Computed values

hexagonal GeSb2Te4 [R-3m] | r²SCAN+rVV10 | mass density 6.33 g/cc | formation energy ΔEcp relative to the most competing phases 8 meV atom⁻¹ | cohesive energy of the solid 2.91 eV per atom [lab value: density = 6.467 g/cm³ (stable, layered, calculated from lattice parameters)]